Within dielectric-dependent range-separated hybrid r²SCAN, P substituting for Se in an isolated 2H-WSe2 monolayer biaxially stretched by 2% is found to have a stable charge state at midgap Fermi level of -1 e, an upper limit of the stable charge-state range of 0.00 e and a lower limit of the stable charge-state range of -1 e.
Within dielectric-dependent range-separated hybrid r²SCAN, S-site Pt in free-standing 1T-SnS2 single layer (remark: a further charge may be stable; a charge is only barely stable) is found to have a stable charge state at midgap Fermi level of 0.00 e, an upper limit of the stable charge-state range of 2 e and a lower limit of the stable charge-state range of -1 e.
Te replacing one S atom in an isolated Janus MoSSe monolayer of 2H type was studied in HSE06, where its stable charge state at midgap Fermi level equals 0.00 e and its sole stable charge state equals 0.00 e.
Within rev-vdW-DF2, gold adatom on a single layer of TiS3 in vacuum, with no substrate is found to have a stable charge state at midgap Fermi level of 1 e.
CO on S's site in free-standing monolayer 1T-HfS2 was studied in rev-vdW-DF2, where its stable charge state at midgap Fermi level equals 0.00 e.
Within dielectric-dependent range-separated hybrid r²SCAN, Nb on N's site in free-standing monolayer h-BN is found to have a stable charge state at midgap Fermi level of 0.00 e, an upper limit of the stable charge-state range of 1 e and a lower limit of the stable charge-state range of -1 e.